Simulation summary

Calculations on Pt2TaMg (P4/mmm) with r²SCAN yield a volume of 15.8 Å³/atom.
With PET-OMAD-S (machine-learned potential), we obtain for In substituting for Sn in Y2ZnSn (P-1) (1 in 8) a substitution energy of 0.81 eV.
With r2SCAN+D3(BJ), we obtain for Lu substituting for Hf (next to 4 S and 2 Se) in TiHf3S7Se (Cm) (1 out of 9) a calculated widest gap near the Fermi level of 0.685 eV and a calculated gap between filled and empty levels of 0.000 eV.
With PBEsol, we obtain for AlAuV4C2 (P-6m2) a density of states within about 0.4 eV of the Fermi level of 0.550 states/eV per atom.
With r²SCAN, we obtain for PdPt2Sr4 (R-3m) a formation energy of -0.72 eV/atom.
With r²SCAN, we obtain for Cr12CoRu3 (Fm-3) a volume of 11.8 Å³/atom.
Calculations on Ni substituting for Mn (3-fold site) in Mn6B2Si (Immm) (1 out of 24) with r²SCAN (remark: doubtful: the cells may be in different spin or electronic states, so their differences needn't come from the stated change) yield a net spin moment of the cell of 38.56 μB.
With vdW-DF-cx, we obtain for a (010)-oriented surface of NiWO4 (nickel tungsten oxide) (P2_1/c) (4.7 Å thin film) a net magnetic moment of 0.33 μB/atom.
Calculations on P substituting for O (site 4 of 4) in GaInCu2O4 (Imm2) (1 out of 16) with r2SCAN+rVV10 (remark: doubtful: it includes the strain energy of another functional's geometry) yield a substitution energy of 5.36 eV.
Calculations on Au substituting for Pd in In4CuPd (I422) (Au doping level: 25%) with r²SCAN yield a lattice constant a of 6.704 Å, a lattice constant c of 5.373 Å, a mean distance from the doped site to its 10 nearest neighbours of 2.864 Å and a change in volume per atom of 1.159 %.
Calculations on Hf3Ti3Ge2Si (P-62m) with HSE06 (remark: doubtful: it includes the strain energy of another functional's geometry) yield a formation energy of -0.81 eV/atom.
Calculations on a neutral V vacancy (site 2 of 2) in monoclinic V6C5 (C2/m) (33-atom cell, V-rich) with PBEsol yield a formation energy of 4.66 eV.
Calculations on a neutral vacancy on the Ca sublattice in TaBiCa2O6 (R-3) (supercell of 30 atoms) with LAK yield a calculated widest gap near the Fermi level of 2.009 eV and a calculated gap between filled and empty levels of 1.075 eV.
With HISS, we obtain for Ti2Ge (101) (I4/mcm) (7.8 Å thin film) a density of states within about 0.2 eV of the Fermi level of 0.400 states/eV per atom.
Calculations on V2Mo2STe7 (P3m1) with LDA yield a density of states within about 0.4 eV of the Fermi level of 0.434 states/eV per atom, a spin polarisation near the Fermi level of -10.69 % and a largest spin moment on one atom of 1.162 μB.
Calculations on a neutral vacancy on the Pt sublattice in NiPt3Co2 (P-3) (supercell of 36 atoms) with PBEsol yield a mean outward shift of the defect site's first shell of neighbours of -0.058 Å and a largest shift of a host atom of 0.120 Å.
With HSE06, we obtain for La substituting for Np in fcc neptunium dihydride (1 out of 8) (remark: not the ground state; doubtful: the cells may be in different spin or electronic states, so their differences needn't come from the stated change) a density of states within about 0.4 eV of the Fermi level of 0.177 states/eV per atom, a spin polarisation near the Fermi level of -25.79 %, a net spin moment of the cell of 29.93 μB and a largest spin moment on one atom of 3.211 μB.
With PBEsol, we obtain for Hg4S3Te (Pmn21) a formation energy of -0.20 eV/atom.
Calculations on a 2D sheet of ZnAs2F12 (P-1) (1L) with HSE06+D3 yield a cleavage energy of 0.14 J/m2.
Calculations on the (010) surface of NiCo2Se4 (C2/m) (8.9 Å film) with PBEsol yield a work function of 5.05 eV.
Calculations on CrTi4N4 (I4/m) with mBEEF yield a density of states within about 0.4 eV of the Fermi level of 0.430 states/eV per atom, a spin polarisation near the Fermi level of -13.90 % and a largest spin moment on one atom of 2.358 μB.
With r²SCAN, we obtain for the neutral C self-interstitial in Ti2CGe (R-3m) (28-atom cell, chemical potentials of the pure elements) a formation energy of 1.45 eV.
With PBEsol, we obtain for a neutral vacancy on the Al sublattice (site 1 of 2) in AlY3O6 (R-3) (supercell of 40 atoms) a net spin moment of the cell of 3 μB and a largest spin moment on one atom of 0.252 μB.
With HSE06, we obtain for Ni substituting for Si in Co2BaSi2 (I4/mmm) (1 out of 10) (remark: doubtful: this method may have relaxed the cell to another structure than the given one) a density of states within about 0.4 eV of the Fermi level of 0.330 states/eV per atom.
Calculations on GaZn3Pt4Ca2 (P-4m2) with MS0 yield a density of states within about 0.4 eV of the Fermi level of 0.312 states/eV per atom.
With MS-B86bl, we obtain for As substituting for Se in PdSe (palladium monoselenide) (P4_2/mmc) (As doping level: 2.78%) a density of states within about 0.4 eV of the Fermi level of 0.414 states/eV per atom.
With HSE06, we obtain for Se substituting for Sb (site 2 of 2) in Ga6P3AsSb2 (P3m1) (1 out of 6) (remark: doubtful: it includes the strain energy of another functional's geometry) a substitution energy of -0.15 eV.
With r2SCAN+rVV10, we obtain for Sb substituting for W (next to 6 Se) in MoWSeTe3 (P3m1) (Sb doping level: 25%) a lattice constant a of 3.522 Å, a lattice constant c of 27.99 Å, a mean distance from the doped site to its 6 nearest neighbours of 2.786 Å and a change in volume per atom of 3.030 %.
With PET-OMat-S (machine-learned potential), we obtain for Cu substituting for Mn in MnSc2S4 (C2/m) (1 out of 4) a substitution energy of 1.01 eV.
Calculations on the (001) surface of Ca2RhF8 (C2/m) (4.2 Å film) with r²SCAN yield a surface energy of 0.37 J/m2.
Calculations on Y2Sb4O8BrCl (I4/mmm) with HSE06 yield a mean electron effective mass of 0.27 m_e.
With HSE06, we obtain for the (010) surface of CdHgSe2 (Cm) (10.8 Å film) a surface energy of 0.24 J/m2.